Crystal & System & Method & Remark & Result \\
\hline
a 6-atom Co cluster on α-cristobalite SiO2(101) with 4.9 F per nm² & lowest heaped or upright form & r2SCAN+rVV10 & - & d$_{min}$(Co-Co) in the cluster 2.24 Å; minimum distance to surface O atoms 2.00 Å; Bader net charge on the supported cluster (positive = electron-deficient) 0.80 e; μ$_{spin}$(cluster), Hirshfeld 13.8 μB; cluster/support interaction energy with the isolated cluster kept at its adsorbed geometry (positive for attraction) 0.98 eV \\
bare Ru(0001) surface & RuO4 adsorbed on a full inhibitor layer of acetylacetone (enol) (bound by Hacac → C5H7O2* + ½ H2; 2.5 per nm²), 1.57 nm² periodic slab model & r2SCAN+rVV10 & not checked against measurements & energy of molecular adsorption, with negative values meaning bound -1.94 eV \\
B-Ta$_2$O$_5$ & Y$_{Ta}$ center, at the chemical-potential limit giving the lowest formation energy, Δμ(Y) = -9.06 eV, Δμ(Ta) = -8.07 eV (elemental references) & r2SCAN with HSE06 band edges & not checked against measurements & defect formation energy ΔH$_D$,q (q = 0, E$_F$ = E$_V$) 4.85 eV; defect formation energy ΔH$_D$,q (q = -2, E$_F$ = E$_V$) 6.88 eV; formation energy (E$_F$ = E$_g$/2) 2.14 eV \\
one F atom replacing one O atom in amorphous In-Ga oxide (In:Ga atomic ratio 1:2) & E$_F$ at CBM, vs. ½F$_2$ and ½O$_2$, original O-site coordination: 1 Ga (1.78 Å) + 2 In (2.05, 2.12 Å) & DD-PBE0 & a learned potential made the glass; not checked against measurements; one site in one model & defect formation energy, q = +1 -0.10 eV \\
zinc blende AlN co-doped with 25% Zn and 25% Ti on the cation sites & fully relaxed, single Al$_{24}$Zn$_{12}$Ti$_{12}$N$_{48}$ SQS & HSE06 on r2SCAN+rVV10 geometries & not checked against measurements & energy difference from the wurtzite phase, E − E$_{wurtzite}$ 47.0 meV per formula unit \\
aqueous oxidation of the Si-B bond of SiH2(OH)-BH3⁻ (a cluster model of boron-doped silicon) by HO2⁻ & one-step oxidation, [etchant] = 1 M, 3 extra explicit H2O & ωB97M-V/SMD//B3LYP-D4 & this method missed its lab check; the change with temperature is unreliable; continuum solvation is poor at so high a charge & Gibbs free energy of activation ΔG‡ at 80 °C for the greatest climb from the reactants or any previously reached minimum 97.1 kJ/mol; log10 of the Eyring rate constant per bond (s⁻¹) at 80 °C and 1 M etchant -1.5 \\
wurtzite ZnO alloyed with Cd at 25% of the cation sites & (0001) film, +1% biaxial strain, one Zn$_{36}$Cd$_{12}$O$_{48}$ SQS & DFT-LDA & not checked against measurements & lattice constant a 3.311 Å; c lattice parameter 5.198 Å \\
Si & C$_{i}$ center, neutral defects at 1e20 cm⁻³ & HSE06 (partly with r2SCAN force constants) + T-matrix and Boltzmann transport & the same calculation in r2SCAN missed its lab check; rough, as its electronic state depends on the k-points; rough, as an atom is too loosely held to be harmonic & κ$_L$ reduction at 300 K 61 %; additional thermal resistivity at 300 K 8.8 m K/kW \\